C4H5NO4S in P-1, no. 2
functional: HISS
computed minimum vertical band gap: 5.467 eV